DFT results

Task: estimate the PBE0-D3(BJ) result for the gas-phase reaction SiCl3(NEtMe) → SiHCl3 + MeN=CHMe.
Answer: magnitude of the transition state's imaginary frequency 651 cm-1, C-H distance in the transition state (breaking bond) 1.844 Å, Si-N distance in the transition state (breaking bond) 1.813 Å and Si-H distance in the transition state (forming bond) 1.613 Å

Task: estimate the PBE0-D3(BJ) result for the gas-phase reaction Pt(CH3)3Cp → Pt(CH3)2 + cyclo[CH(CH3)CHCHCHCH].
Answer: magnitude of the transition state's imaginary frequency 515 cm-1, shortest Pt-C distance in the transition state (breaking bond) 2.349 Å, longest Pt-C distance in the transition state (breaking bond) 2.432 Å and C-C distance in the transition state (forming bond) 2.07 Å

Q: What does PBE0-D3(BJ) give for the gas-phase reaction SbH2(NEt2) → SbH + HNEt2?
A: The magnitude of the transition state's imaginary frequency is 1441 cm-1, the Sb-H distance in the transition state (breaking bond) is 1.800 Å, the Sb-N distance in the transition state (breaking bond) is 2.199 Å and the N-H distance in the transition state (forming bond) is 1.507 Å.

Task: estimate the PBE0-D3(BJ) result for the gas-phase reaction Ga(OtBu)3 → Ga(OH)(OtBu)2 + Me2C=CH2.
Answer: magnitude of the transition state's imaginary frequency 1566 cm-1, C-H distance in the transition state (breaking bond) 1.292 Å, O-C distance in the transition state (breaking bond) 2.102 Å and O-H distance in the transition state (forming bond) 1.344 Å

Task: estimate the PBE0-D3(BJ) result for the gas-phase reaction Co(iPr-amd)3 + H2O → Co(OH)(iPr-amd)2 + HiPr-amd (iPr-amd: N,N'-diisopropylacetamidinato).
Answer: magnitude of the transition state's imaginary frequency 134 cm-1, O-H distance in the transition state (breaking bond) 1.002 Å, Co-N distance in the transition state (breaking bond) 2.850 Å, N-H distance in the transition state (forming bond) 1.651 Å and Co-O distance in the transition state (forming bond) 2.777 Å

Q: What does PBE0-D3(BJ) give for the gas-phase reaction BCl2(NiPr2) → BHCl2 + iPrN=CMe2?
A: The magnitude of the transition state's imaginary frequency is 349 cm-1, the C-H distance in the transition state (breaking bond) is 1.837 Å, the B-N distance in the transition state (breaking bond) is 1.579 Å and the B-H distance in the transition state (forming bond) is 1.246 Å.

Task: estimate the PBE0-D3(BJ) result for the gas-phase reaction W(OiPr)6 + H2O → W(OH)(OiPr)5 + iPrOH.
Answer: magnitude of the transition state's imaginary frequency 593 cm-1, O-H distance in the transition state (breaking bond) 1.158 Å, W-O distance in the transition state (breaking bond) 2.216 Å, O-H distance in the transition state (forming bond) 1.205 Å and W-O distance in the transition state (forming bond) 2.257 Å

Q: What does PBE0-D3(BJ) give for the gas-phase reaction Ga(NHtBu)3 → Ga(NH2)(NHtBu)2 + Me2C=CH2?
A: The magnitude of the transition state's imaginary frequency is 1152 cm-1, the C-H distance in the transition state (breaking bond) is 1.681 Å, the N-C distance in the transition state (breaking bond) is 1.562 Å and the N-H distance in the transition state (forming bond) is 1.149 Å.

Task: estimate the PBE0-D3(BJ) result for the gas-phase reaction Si(CH3)3(N(C(CH3)(NCH(CH3)2))(CH(CH3)2)) → Si(CH3)3(N(C(CH3)(NH))(CH(CH3)2)) + CH3CHCH2.
Answer: magnitude of the transition state's imaginary frequency 778 cm-1, C-H distance in the transition state (breaking bond) 1.777 Å, C-N distance in the transition state (breaking bond) 1.525 Å and N-H distance in the transition state (forming bond) 1.108 Å

Q: What does PBE0-D3(BJ) give for the gas-phase reaction Ru(EtCp)(dmpd) + H2 → Ru(dmpd)H + EtCpH (dmpd: 2,4-dimethylpentadienyl)?
A: The magnitude of the transition state's imaginary frequency is 926 cm-1, the H-H distance in the transition state (breaking bond) is 1.338 Å, the Ru-C distance in the transition state (breaking bond) is 2.415 Å, the C-H distance in the transition state (forming bond) is 1.616 Å and the Ru-H distance in the transition state (forming bond) is 1.619 Å.

Q: What does PBE0-D3(BJ) give for the gas-phase reaction P(NMe2)3 + NH3 → P(NH2)(NMe2)2 + HNMe2?
A: The magnitude of the transition state's imaginary frequency is 211 cm-1, the N-H distance in the transition state (breaking bond) is 1.608 Å, the P-N distance in the transition state (breaking bond) is 1.940 Å, the N-H distance in the transition state (forming bond) is 1.080 Å and the P-N distance in the transition state (forming bond) is 2.172 Å.

Q: What does PBE0-D3(BJ) give for the gas-phase reaction Al(CH2CHCH2)Cl2 → Al(CH2CHCH)Cl + HCl?
A: The magnitude of the transition state's imaginary frequency is 266 cm-1, the C-H distance in the transition state (breaking bond) is 1.825 Å, the Al-Cl distance in the transition state (breaking bond) is 2.535 Å and the Cl-H distance in the transition state (forming bond) is 1.372 Å.